Relaxed structures from a DFT study of the ligand transfer F* + AlCl2(CH3) → Cl* + AlFCl(CH3), which hands Cl to a top Ga atom (originally bonded to 3 F and 2 O) on fluorinated β-Ga2O3(010), with 11.6 F per nm²

They can include metastable forms and reference structures, such as a clean host or a free molecule. Learned potentials proposed many of the starting structures, and made any amorphous part.

A slab (AlCCl2F32Ga48H3O56), relaxed in r2SCAN+rVV10 with the first 48 atoms held:
143
Lattice="11.595 0 0 -2.9132 11.8541 0 0 0 27.5" pbc="T T F"
F 0.421 1.846 6.002
F 6.207 1.847 6.006
F 2.45 10.017 6.001
F 8.243 10.016 6
F 1.438 5.93 6.186
F 7.235 5.929 6.186
F 4.337 5.929 6.371
F 10.134 5.93 6.371
Ga 0.072 5.023 7.224
Ga 5.868 5.022 7.224
Ga 2.802 6.839 7.224
Ga 8.6 6.838 7.224
F 1.545 0.019 7.572
F 7.342 0.02 7.572
Ga 1.18 1.976 7.566
Ga 6.975 1.976 7.567
O 1.456 3.825 7.609
F 4.438 3.794 7.647
O 7.253 3.825 7.608
F 10.237 3.793 7.646
O 1.418 8.035 7.608
O 7.216 8.034 7.609
F -1.565 8.067 7.646
F 4.232 8.066 7.645
Ga 1.692 9.885 7.566
Ga 7.489 9.884 7.566
F 1.327 11.842 7.574
F 7.126 11.844 7.573
O 0.003 5.939 8.832
O 2.871 5.923 8.832
O 5.801 5.938 8.832
O 8.669 5.922 8.832
O 2.711 2.022 8.922
O 8.508 2.022 8.923
Ga 2.882 4.02 8.894
Ga 8.68 4.019 8.893
Ga -0.009 7.841 8.893
Ga 5.79 7.84 8.894
O 0.161 9.838 8.921
O 5.959 9.839 8.92
Ga 4.268 1.071 9.055
Ga 10.066 1.071 9.054
O 0.104 1.823 9.086
O 5.9 1.823 9.087
O 2.77 10.037 9.085
O 8.567 10.038 9.085
Ga -1.396 10.79 9.053
Ga 4.402 10.79 9.053
Ga -0.036 4.839 10.313
Ga 5.759 4.852 10.327
Ga 2.915 7.004 10.333
Ga 8.699 7.027 10.299
O 4.15 3.974 10.383
O 9.959 3.952 10.37
O -1.286 7.902 10.357
O 4.516 7.887 10.385
O 1.537 3.842 10.475
O 7.33 3.843 10.466
O 1.339 8.018 10.466
O 7.13 8.018 10.463
O 4.261 0.064 10.594
O 10.053 0.061 10.578
Ga 1.349 1.845 10.566
Ga 7.133 1.853 10.562
Ga 1.537 10.012 10.566
Ga 7.326 10.004 10.554
O -1.387 11.787 10.607
O 4.4 11.798 10.591
O 8.615 5.979 11.82
Ga -0.098 7.788 11.846
Ga 2.975 4.078 11.904
Ga 8.772 4.071 11.877
O 0.063 5.872 11.85
O 5.868 5.87 11.866
O 2.814 6.001 11.886
Ga 5.682 7.789 11.92
O 2.786 2.074 12.006
O 8.579 2.088 11.987
O 0.083 9.78 12.017
O 5.87 9.789 11.973
Ga 4.354 1.069 12.15
Ga 10.152 1.086 12.111
O 0.179 1.934 12.084
O 5.962 1.941 12.081
O 2.695 9.913 12.087
O 8.5 9.913 12.065
Ga 4.303 10.789 12.145
Ga -1.493 10.796 12.184
Ga 8.6 7.011 13.325
O -1.353 7.746 13.31
O 4.216 4.128 13.382
O 10.008 4.132 13.363
Ga 0.058 4.85 13.375
Ga 5.845 4.885 13.411
Ga 2.877 7.015 13.43
O 4.515 7.721 13.438
O 1.609 3.915 13.517
O 7.393 3.91 13.521
O 1.286 7.941 13.509
O 7.06 7.952 13.459
Ga 7.211 9.96 13.525
O 10.097 0.011 13.595
Ga 1.423 1.875 13.587
Ga 7.22 1.906 13.566
Ga 1.422 9.952 13.582
O 7.246 0.004 13.657
O -1.452 11.815 13.73
O 1.383 11.851 13.664
F 8.757 9.703 14.742
F 5.653 2.124 14.778
F -0.149 2.222 14.756
F 8.56 5.924 14.803
Ga -0.235 7.873 14.761
F 2.97 9.743 14.773
O 5.835 9.743 14.833
O 2.823 2.143 14.869
O 8.638 2.126 14.86
Ga 3.127 3.98 14.887
Ga 8.903 3.965 14.858
F 2.734 5.912 14.899
F 5.911 5.919 14.929
F 0.087 5.97 14.878
Ga 5.67 7.885 14.997
O 0.01 9.673 14.952
Ga 10.035 0.943 15.195
Ga 4.17 0.941 15.259
Ga 4.476 10.905 15.25
Ga -1.445 10.869 15.403
F 11.495 0.129 16.044
F -1.423 7.473 16.19
F 7.399 7.904 16.229
F 2.813 0.042 16.294
F 5.857 11.847 16.268
F 4.55 7.834 16.356
F 3.895 4.095 16.454
F 9.557 4.218 16.464
Cl 5.79 -0.001 16.691
Al 8.797 7.877 17.228
Cl -1.968 9.913 17.601
H 8.429 5.751 18.502
C 8.638 6.784 18.791
H 9.555 6.782 19.383
H 7.824 7.12 19.437

A slab (AlCCl2F32Ga48H3O56), relaxed in r2SCAN+rVV10 with the first 48 atoms held:
143
Lattice="11.595 0 0 -2.9132 11.8541 0 0 0 27.5" pbc="T T F"
F 0.421 1.846 6.002
F 6.207 1.847 6.006
F 2.45 10.017 6.001
F 8.243 10.016 6
F 1.438 5.93 6.186
F 7.235 5.929 6.186
F 4.337 5.929 6.371
F 10.134 5.93 6.371
Ga 0.072 5.023 7.224
Ga 5.868 5.022 7.224
Ga 2.802 6.839 7.224
Ga 8.6 6.838 7.224
F 1.545 0.019 7.572
F 7.342 0.02 7.572
Ga 1.18 1.976 7.566
Ga 6.975 1.976 7.567
O 1.456 3.825 7.609
F 4.438 3.794 7.647
O 7.253 3.825 7.608
F 10.237 3.793 7.646
O 1.418 8.035 7.608
O 7.216 8.034 7.609
F -1.565 8.067 7.646
F 4.232 8.066 7.645
Ga 1.692 9.885 7.566
Ga 7.489 9.884 7.566
F 1.327 11.842 7.574
F 7.126 11.844 7.573
O 0.003 5.939 8.832
O 2.871 5.923 8.832
O 5.801 5.938 8.832
O 8.669 5.922 8.832
O 2.711 2.022 8.922
O 8.508 2.022 8.923
Ga 2.882 4.02 8.894
Ga 8.68 4.019 8.893
Ga -0.009 7.841 8.893
Ga 5.79 7.84 8.894
O 0.161 9.838 8.921
O 5.959 9.839 8.92
Ga 4.268 1.071 9.055
Ga 10.066 1.071 9.054
O 0.104 1.823 9.086
O 5.9 1.823 9.087
O 2.77 10.037 9.085
O 8.567 10.038 9.085
Ga -1.396 10.79 9.053
Ga 4.402 10.79 9.053
Ga -0.038 4.845 10.315
Ga 5.764 4.847 10.32
Ga 2.907 7.02 10.315
Ga 8.714 7.009 10.322
O 4.158 3.97 10.374
O 9.953 3.962 10.373
O -1.284 7.902 10.373
O 4.519 7.889 10.376
O 7.329 3.835 10.475
O 1.54 3.852 10.465
O 1.339 8.026 10.468
O 7.136 8.005 10.465
O 4.266 0.08 10.614
O 10.063 0.055 10.583
Ga 7.126 1.845 10.575
Ga 1.348 1.86 10.555
Ga 1.532 10.022 10.567
Ga 7.329 10 10.557
O -1.389 11.805 10.579
O 4.409 11.791 10.596
O 0.051 5.888 11.84
Ga 2.984 4.086 11.884
Ga 8.772 4.058 11.887
O 5.864 5.85 11.869
O 2.805 6.004 11.858
O 8.608 5.973 11.855
Ga -0.103 7.805 11.889
Ga 5.705 7.769 11.885
O 2.792 2.087 11.986
O 8.584 2.072 11.988
O 0.09 9.791 11.99
O 5.889 9.769 11.988
Ga 10.161 1.076 12.121
O 5.971 1.933 12.115
O 0.167 1.965 12.067
O 2.693 9.933 12.086
O 8.515 9.887 12.062
Ga -1.485 10.781 12.115
Ga 4.317 10.774 12.148
Ga 4.354 1.066 12.2
O 4.176 4.146 13.395
O 10.006 4.108 13.365
Ga 5.836 4.828 13.401
Ga 0.024 4.889 13.371
Ga 2.823 7.038 13.375
Ga 8.625 6.977 13.389
O -1.342 7.738 13.367
O 4.475 7.735 13.363
Ga 1.448 1.915 13.533
O 1.579 3.942 13.475
O 7.399 3.887 13.55
O 7.078 7.938 13.5
O 1.257 7.956 13.519
Ga 7.251 9.933 13.542
O 1.467 0.014 13.602
Ga 7.251 1.875 13.59
Ga 1.445 9.984 13.596
O 7.24 11.837 13.606
O 4.332 0.035 13.747
O 4.39 11.824 13.667
F 3.029 9.666 14.717
O 8.694 2.089 14.845
F -0.088 2.16 14.797
O 2.86 2.171 14.81
F 8.793 9.695 14.796
F 5.74 2.065 14.868
Ga 8.932 3.94 14.883
Ga 2.982 4.029 14.862
F 0.105 5.939 14.87
F 8.616 5.913 14.88
F 2.822 5.971 14.891
F 5.977 5.951 14.853
Ga -0.259 7.904 14.878
Ga 5.564 7.866 14.87
O 0.008 9.748 14.852
O 5.876 9.699 14.874
Ga 10.11 0.913 15.21
Ga -1.393 10.935 15.201
Ga 4.529 10.885 15.27
Ga 4.189 0.996 15.392
F 0.033 0.003 16.06
F 4.484 4.249 16.143
F 2.752 0.01 16.279
F 5.989 11.819 16.28
F 4.809 7.689 16.443
F 9.635 4.088 16.477
F -0.962 7.743 16.469
Cl 3.008 11.63 16.731
Cl 1.798 4.048 17
F 4.169 1.948 17.188
Al 3.875 3.592 17.645
C 4.511 4.194 19.343
H 4.606 5.282 19.344
H 5.49 3.773 19.578
H 3.832 3.923 20.154

A slab (ClF31Ga48O56), relaxed in r2SCAN+rVV10 with the first 48 atoms held:
136
Lattice="11.595 0 0 -2.9132 11.8541 0 0 0 27.5" pbc="T T F"
F 0.421 1.846 6.002
F 6.207 1.847 6.006
F 2.45 10.017 6.001
F 8.243 10.016 6
F 1.438 5.93 6.186
F 7.235 5.929 6.186
F 4.337 5.929 6.371
F 10.134 5.93 6.371
Ga 0.072 5.023 7.224
Ga 5.868 5.022 7.224
Ga 2.802 6.839 7.224
Ga 8.6 6.838 7.224
F 1.545 0.019 7.572
F 7.342 0.02 7.572
Ga 1.18 1.976 7.566
Ga 6.975 1.976 7.567
O 1.456 3.825 7.609
F 4.438 3.794 7.647
O 7.253 3.825 7.608
F 10.237 3.793 7.646
O 1.418 8.035 7.608
O 7.216 8.034 7.609
F -1.565 8.067 7.646
F 4.232 8.066 7.645
Ga 1.692 9.885 7.566
Ga 7.489 9.884 7.566
F 1.327 11.842 7.574
F 7.126 11.844 7.573
O 0.003 5.939 8.832
O 2.871 5.923 8.832
O 5.801 5.938 8.832
O 8.669 5.922 8.832
O 2.711 2.022 8.922
O 8.508 2.022 8.923
Ga 2.882 4.02 8.894
Ga 8.68 4.019 8.893
Ga -0.009 7.841 8.893
Ga 5.79 7.84 8.894
O 0.161 9.838 8.921
O 5.959 9.839 8.92
Ga 4.268 1.071 9.055
Ga 10.066 1.071 9.054
O 0.104 1.823 9.086
O 5.9 1.823 9.087
O 2.77 10.037 9.085
O 8.567 10.038 9.085
Ga -1.396 10.79 9.053
Ga 4.402 10.79 9.053
Ga 5.764 4.848 10.322
Ga -0.035 4.851 10.323
Ga 2.908 7.013 10.322
Ga 8.706 7.009 10.323
O 4.157 3.97 10.375
O 9.956 3.968 10.373
O -1.285 7.892 10.373
O 4.514 7.891 10.374
O 7.335 3.844 10.472
O 1.539 3.85 10.469
O 1.337 8.017 10.471
O 7.133 8.011 10.468
O 4.262 0.066 10.595
O 10.063 0.058 10.585
Ga 1.343 1.859 10.558
Ga 7.139 1.852 10.563
Ga 1.533 10.008 10.563
Ga 7.329 10.001 10.559
O -1.392 11.802 10.585
O 4.409 11.793 10.594
Ga 2.983 4.081 11.891
Ga 8.784 4.069 11.891
O 0.064 5.878 11.861
O 5.863 5.866 11.865
O 2.809 5.995 11.865
O 8.608 5.983 11.861
Ga -0.113 7.791 11.891
Ga 5.689 7.78 11.891
O 2.789 2.086 11.988
O 8.588 2.079 11.985
O 0.084 9.781 11.985
O 5.882 9.774 11.988
Ga 4.361 1.081 12.146
Ga 10.16 1.079 12.125
O 5.974 1.943 12.084
O 0.166 1.968 12.071
O 2.697 9.917 12.085
O 8.506 9.892 12.072
Ga -1.488 10.781 12.125
Ga 4.31 10.78 12.146
O 4.221 4.113 13.366
O 10.02 4.114 13.367
Ga 0.053 4.873 13.397
Ga 5.858 4.852 13.397
Ga 2.814 7.008 13.398
Ga 8.618 6.988 13.398
O -1.348 7.745 13.37
O 4.45 7.749 13.367
Ga 1.435 1.921 13.549
O 1.612 3.925 13.519
O 7.413 3.902 13.534
O 7.06 7.936 13.519
O 1.26 7.959 13.535
Ga 7.235 9.939 13.549
O 1.453 0.016 13.613
Ga 7.242 1.9 13.571
Ga 1.429 9.961 13.571
O 7.217 11.845 13.613
O 4.316 0.012 13.658
O 4.355 11.849 13.658
F 5.672 2.122 14.779
O 8.671 2.099 14.848
F -0.108 2.158 14.8
F 2.999 9.739 14.783
F 8.781 9.703 14.8
O 0 9.762 14.847
O 2.83 2.137 14.855
Ga 8.942 3.948 14.884
Ga 3.136 3.979 14.88
F 2.783 5.926 14.884
F 5.888 5.934 14.882
F 8.579 5.91 14.881
F 0.091 5.95 14.88
Ga -0.266 7.913 14.886
Ga 5.534 7.881 14.881
O 5.84 9.724 14.855
Ga 10.08 0.919 15.219
Ga -1.409 10.942 15.219
Ga 4.177 0.943 15.261
Ga 4.493 10.919 15.26
F 11.587 0.004 16.067
F 2.761 0.03 16.281
F 5.905 11.831 16.28
F 3.926 4.082 16.433
F 9.701 4.086 16.448
F 4.751 7.772 16.436
F -1.005 7.775 16.459
Cl 5.79 0.006 16.692
